Calculated properties

ordered In<sub>1.5</sub>Ga<sub>0.5</sub>NSb (Pm, No. 6)
functional: DFT-PBEsol
density of states within about 0.2 eV of the Fermi energy: 0.223 states/eV per atom

ZrAgSi (I4/mmm, No. 139)
functional: DFT (r2SCAN)
density of states within about 0.2 eV of the Fermi energy: 0.260 states/eV per atom

FePt6Ag (P4/mmm)
functional: rSCAN
density of states within about 0.2 eV of the Fermi energy: 0.751 states/eV per atom
DOS spin polarization near E<sub>F</sub>: -1.61 %
largest local spin magnetic moment μ<sub>spin</sub>: 3.486 Bohr magnetons

Hf4N3 (R-3m), +3% biaxial strain in the (0001) plane
functional: vdW-DF-cx
density of states within about 0.2 eV of the Fermi energy: 0.358 states/eV per atom

bcc Sn, at 4.5 GPa
functional: HSE03
density of states within about 0.2 eV of the Fermi energy: 0.497 states/eV per atom
avg. Fermi velocity v<sub>F</sub>: 17.18 10⁵ m/s

WSn<sub>2</sub>S<sub>4</sub>Se<sub>2</sub> (P3m1, No. 156), on the lattice of WV2S4Se2
functional: rev-vdW-DF2
density of states within about 0.2 eV of the Fermi energy: 0.265 states/eV per atom

La<sub>2</sub>Pd<sub>3</sub>CuIn<sub>4</sub> (P-4m2, No. 115)
functional: rMS-RPBEl
density of states within about 0.2 eV of the Fermi energy: 0.658 states/eV per atom

HfReIr<sub>2</sub>Co<sub>2</sub>Al<sub>2</sub> (P-4m2, No. 115)
functional: SOGGA
density of states within about 0.2 eV of the Fermi energy: 0.776 states/eV per atom
DOS spin polarization near E<sub>F</sub>: 17.37 %
largest local spin magnetic moment μ<sub>spin</sub>: 0.288 Bohr magnetons

AgCu<sub>7</sub> (P-6m2, No. 187), at 3 GPa
functional: SCAN
density of states within about 0.2 eV of the Fermi energy: 0.300 states/eV per atom

Co<sub>3</sub>AgRu<sub>3</sub> (I4mm, No. 107)
functional: DFT-PBEsol
density of states within about 0.2 eV of the Fermi energy: 1.222 states/eV per atom
DOS spin polarization near E<sub>F</sub>: -20.09 %
largest local spin magnetic moment μ<sub>spin</sub>: 1.663 Bohr magnetons

Zr<sub>4</sub>W (I4/m, No. 87)
functional: WC
density of states within about 0.2 eV of the Fermi energy: 1.259 states/eV per atom

Mg2Gd3In (Cmmm)
functional: DFT-PBEsol
density of states within about 0.2 eV of the Fermi energy: 0.981 states/eV per atom
DOS spin polarization near E<sub>F</sub>: -24.44 %
largest local spin magnetic moment μ<sub>spin</sub>: 6.930 Bohr magnetons

Rb (I4<sub>1</sub>/amd, No. 141)
functional: DFT (LDA)
density of states within about 0.2 eV of the Fermi energy: 0.821 states/eV per atom
avg. Fermi velocity v<sub>F</sub>: 6.575 10⁵ m/s
ΔE vs. BCC: 59.20 meV per atom

Hf<sub>5</sub>Mn<sub>4</sub>Ru (P4/mmm, No. 123)
functional: N12
density of states within about 0.2 eV of the Fermi energy: 1.042 states/eV per atom
DOS spin polarization near E<sub>F</sub>: -53.82 %
largest local spin magnetic moment μ<sub>spin</sub>: 0.793 Bohr magnetons

Ti<sub>2</sub>CoCu (P4/mmm, No. 123)
functional: optB88-vdW
density of states within about 0.2 eV of the Fermi energy: 1.308 states/eV per atom
avg. Fermi velocity v<sub>F</sub>: 2.094 10⁵ m/s
DOS spin polarization near E<sub>F</sub>: 5.06 %
largest local spin magnetic moment μ<sub>spin</sub>: 0.610 Bohr magnetons

TaS<sub>2</sub> (R-3m, No. 166), at 1 GPa
functional: rev-vdW-DF2
density of states within about 0.2 eV of the Fermi energy: 0.493 states/eV per atom